Within GGA-PBE, alpha-Si3N4 (+0.8% uniaxial strain parallel to [11-20]) is found to have a lattice parameter a of 7.835 angstrom, a unit-cell parameter c of 5.669 angstrom, a ρ of 3.076 g/cc, an average distance from each atom to its closest neighbor of 1.747 angstrom, a distance from nitrogen to the closest atom in its first coordination shell of 1.739 angstrom and a largest N–ligand distance in the first coordination shell of 1.768 angstrom. Experimentally, unstrained Si3N4 (α, P31c) has a = 7.753, c = 5.618 Å (X-ray diffraction) and a density of 3.2 g/cm³ (ceramic, hot pressed).
orthorhombic GaIn3P4 [Pmmm] was studied in GGA-PBEsol, where its lattice parameter a equals 3.787 angstrom, its length of lattice vector b equals 3.805 angstrom, its unit-cell parameter c equals 11.07 angstrom, its ρ equals 5.603 g/cc and its average distance from each atom to its closest neighbor equals 2.702 angstrom.
Within GGA-PBEsol, GaB3N2As2 [R3m] is found to have a lattice parameter a of 3.174 angstrom, a unit-cell parameter c of 30.93 angstrom, a ρ of 5.171 g/cc and an average distance from each atom to its closest neighbor of 1.750 angstrom.
TiV2WN4 [Pmm2] (-0.8% biaxial strain in the (001) plane) was studied in GGA-PBE, where its lattice parameter a equals 2.795 angstrom, its length of lattice vector b equals 5.413 angstrom, its unit-cell parameter c equals 4.884 angstrom, its ρ equals 8.755 g/cc, its average distance from each atom to its closest neighbor equals 2.099 angstrom and its distance from tungsten to the closest atom in its first coordination shell equals 2.091 angstrom.